Calculated properties

tetragonal SrSc₄Ga₅ (P4/mmm, no. 123) / PET-OMAD-S (machine-learned potential) (remark: without LO-TO splitting) / highest phonon wavenumber at q = 0 (without LO–TO splitting) 234 cm⁻¹
Ba4Au2AsP (P2/m) / PET-OMat-S+D3(BJ) (machine-learned potential) (remark: without LO-TO splitting) / highest phonon wavenumber at q = 0 (without LO–TO splitting) 203 cm⁻¹
tetragonal Ni₂AgCu₃ (P4/mmm, no. 123) / PET-OMat-S (machine-learned potential) (remark: without LO-TO splitting) / highest phonon wavenumber at q = 0 (without LO–TO splitting) 266 cm⁻¹
cubic TiCoCuNi (F-43m, no. 216) / PET-OMat-S (machine-learned potential) (remark: without LO-TO splitting) / highest phonon wavenumber at q = 0 (without LO–TO splitting) 247 cm⁻¹
YGeSi (Cmcm) / DFT-PBEsol (remark: without LO-TO splitting) / highest phonon wavenumber at q = 0 (without LO–TO splitting) 423 cm⁻¹
VSi7C8 (P3m1) / PET-OMat-S (machine-learned potential) (remark: without LO-TO splitting) / highest phonon wavenumber at q = 0 (without LO–TO splitting) 897 cm⁻¹
orthorhombic TaNb₅C₆ (Amm2, no. 38) / PET-OMat-S (machine-learned potential) (remark: without LO-TO splitting) / highest phonon wavenumber at q = 0 (without LO–TO splitting) 620 cm⁻¹
orthorhombic C₁₀H₆N₄O₄ (Fmmm, no. 69), external pressure of 1.5 GPa / rVV10 (remark: without LO-TO splitting) / highest phonon wavenumber at q = 0 (without LO–TO splitting) 3135 cm⁻¹
tetragonal PtAgCu₆ (P4/mmm, no. 123) / DFT-PBEsol (remark: without LO-TO splitting) / highest phonon wavenumber at q = 0 (without LO–TO splitting) 238 cm⁻¹
cubic Zn₃CuO (Pm-3m, no. 221) / BEEF-vdW (remark: without LO-TO splitting) / highest phonon wavenumber at q = 0 (without LO–TO splitting) 338 cm⁻¹
hexagonal SnSSe (P6₃mc, no. 186) / DFT (LDA) (remark: without LO-TO splitting) / highest phonon wavenumber at q = 0 (without LO–TO splitting) 321 cm⁻¹
UAl3 (Pm-3m), +0.75% uniaxial strain along [001] / hybrid DFT (HSE06) (remark: not the ground state; doubtful; without LO-TO splitting) / highest phonon wavenumber at q = 0 (without LO–TO splitting) 265 cm⁻¹
monoclinic Pt₂Cu₃Au₃ (Pm, no. 6), Pm ordered phase, 43% dissimilar pairs / SevenNet-0 (machine-learned potential) (remark: without LO-TO splitting) / highest phonon wavenumber at q = 0 (without LO–TO splitting) 192 cm⁻¹
tetragonal Fe₃TlCd₂ (P4/mmm, no. 123) / DFT (LDA) (remark: without LO-TO splitting) / highest phonon wavenumber at q = 0 (without LO–TO splitting) 231 cm⁻¹
InGa2BAs4 (P-4m2) / GFN1-xTB (tight binding) (remark: without LO-TO splitting) / highest phonon wavenumber at q = 0 (without LO–TO splitting) 517 cm⁻¹
tetragonal MgPtPd₂ (P4/mmm, no. 123) / PET-OMat-S (machine-learned potential) (remark: without LO-TO splitting) / highest phonon wavenumber at q = 0 (without LO–TO splitting) 256 cm⁻¹
rhombohedral CsNaTlBi (R3m, no. 160) / PET-OMat-S (machine-learned potential) (remark: without LO-TO splitting) / highest phonon wavenumber at q = 0 (without LO–TO splitting) 175 cm⁻¹
tetragonal Mn₂CoPtNi₂ (P4mm, no. 99) / DFT-PBEsol (remark: without LO-TO splitting) / highest phonon wavenumber at q = 0 (without LO–TO splitting) 261 cm⁻¹
LiGeNO (Pmmn) / DFT-PBEsol (remark: without LO-TO splitting) / highest phonon wavenumber at q = 0 (without LO–TO splitting) 736 cm⁻¹
monoclinic BaSrAs₂O₆ (Cm, no. 8) / MACE-MPA-0 (machine-learned potential) (remark: without LO-TO splitting) / highest phonon wavenumber at q = 0 (without LO–TO splitting) 739 cm⁻¹
trigonal BaHfV₂O₈ (P-3m1, no. 164) / DFT-PBEsol (remark: without LO-TO splitting) / highest phonon wavenumber at q = 0 (without LO–TO splitting) 982 cm⁻¹
monoclinic NbRu₃O₈ (C2/m, no. 12) / SevenNet-l3i5 (machine-learned potential) (remark: without LO-TO splitting) / highest phonon wavenumber at q = 0 (without LO–TO splitting) 705 cm⁻¹
monoclinic IrSbP (P2₁/c, no. 14) / DFT-PBEsol (remark: without LO-TO splitting) / highest phonon wavenumber at q = 0 (without LO–TO splitting) 469 cm⁻¹
cubic AgPdSn (F-43m, no. 216) / DFT (LDA) (remark: without LO-TO splitting) / highest phonon wavenumber at q = 0 (without LO–TO splitting) 189 cm⁻¹